Computed values

formula  space group  functional  remark  formation energy from the elements [eV/atom]
CsRh2As2  I4/mmm  DFT-PBEsol  -  -0.6
AgAu7CuSn2  Cm  PET-OMat-S (machine-learned potential)  -  -0.1
monoclinic La6CN2O3  C2/m, No. 12  MACE-MPA-0 (machine-learned potential)  -  -2.0
Hf4NbS10  C2/m  r²SCAN+D3(BJ)  -  -1.7
monoclinic ordered MgZr0.5Ti0.5O3  P21/c, No. 14  DFT-r2SCAN  -  -3.2
monoclinic zirconium molybdenum oxide (Zr2MoO6)  C2/m, No. 12  DFT (LDA)  doubtful: it includes the strain energy of another functional's geometry  -3.2
Na2CdTiO4  I-4  DFT-HSE06  -  -2.1
Sc3WHf3N8  R-3m  vdW-DF-C09  doubtful: it includes the strain energy of another functional's geometry  -2.0
monoclinic ordered KNaZn0.5Cd1.5BiSb  Cm, No. 8  DFT-PBEsol  -  -0.3
orthorhombic ordered InP0.5As0.5  Pmn21, No. 31  MACE-MPA-0+D3(BJ) (machine-learned potential)  -  -0.2
Hf2Zr3SSe9  Cm  PET-MAD-S 1.6+D3(BJ) (machine-learned potential)  -  -1.6
tetragonal Si3Ge2Sn  I-4m2, No. 119  DFT-HSE06  -  0.1
In2Al3P4Sb  R3m  DFT-HSE06  -  -0.4
monoclinic ordered Sc3As2Se0.5S0.5  C2, No. 5  DFT-HSE06  doubtful: it includes the strain energy of another functional's geometry  -1.8
Ti6Co5Ir  Immm  DFT-PBEsol  -  -0.5
Sc4GeTe4  C2/m  DFT-PBEsol  -  -1.2